{"formula": "Os2Al3", "sg": "I4/mmm, tetragonal", "xc": "r2SCAN + defect scattering theory", "remark": "not checked against measurements; spin-orbit coupling would change it", "residual resistivity per at.% of excess Al (dilute limit, with Al on Os's site as the compensating defect) [μΩ cm]": 54.2}
{"formula": "zirconium trialuminide", "sg": "I4/mmm, tetragonal", "case": "D023 structure", "xc": "PBEsol + defect scattering theory", "remark": "not checked against measurements; this defect holds the excess only below a site fraction of about 2e-05 at 400 °C", "residual resistivity per at.% of excess Al (dilute limit, with Zr vacancy as the compensating defect) [μΩ cm]": 59.7}
{"formula": "OsAl", "sg": "Pm-3m, cubic", "xc": "r2SCAN + defect scattering theory", "remark": "not checked against measurements; spin-orbit coupling would change it", "residual resistivity per at.% of excess Al (dilute limit, with Al on Os's site as the compensating defect) [μΩ cm]": 7.68}
{"formula": "Al2Y", "sg": "Fd-3m, cubic", "xc": "RPBE + defect scattering theory", "remark": "not checked against measurements; this defect holds the excess only above a site fraction of about 6e-12 at 400 °C", "residual resistivity per at.% of excess Al (dilute limit, with Al on Y's site as the compensating defect) [μΩ cm]": 29.8}
{"formula": "Al2Sc", "sg": "Fd-3m, cubic", "xc": "PBEsol + defect scattering theory", "remark": "not checked against measurements", "residual resistivity per at.% of excess Al (dilute limit, with Al on Sc's site as the compensating defect) [μΩ cm]": 18.5, "residual resistivity per at.% of excess Sc (dilute limit, with Sc on Al's site as the compensating defect) [μΩ cm]": 36.1}
{"formula": "Al2La", "sg": "Fd-3m, cubic", "xc": "r2SCAN + defect scattering theory", "remark": "not checked against measurements; this defect holds the excess only below a site fraction of about 3e-05 at 400 °C", "residual resistivity per at.% of excess Al (dilute limit, with La vacancy as the compensating defect) [μΩ cm]": 47.9}